formula, symmetry, theory, result, lab value
"F-43m ZnTe(110) on Fm-3m CsF(110), fit 3", -, r2SCAN+rVV10, interface separation energy 0.503 J m-2; shortest nearest-neighbour distance across the interface 2.03 Å; interface dipole Δ 3.59 eV, -
titanium silicide (Ti5Si4), "Pnma, no. 62", r²SCAN, crystal density 4.30 g cm⁻³; E_compound − E_competing phases -17 meV atom⁻¹; cohesive energy of the solid 5.49 eV/atom; DOS at the Fermi level 0.52 per eV per atom, "Ti5Si4 (tetragonal, P41212): density 4.25 g/cm³"
Ia-3d Y3Al5O12(110) on Fm-3m PbS(110), -, r2SCAN+rVV10 with HSE06 band edges, ΔEv (Y3Al5O12 relative to PbS) -3.07 eV; ΔEc (Y3Al5O12 relative to PbS) 2.73 eV, -
aluminum orthotantalate, "Pbcn, no. 60", r²SCAN, compression modulus 262 GPa, -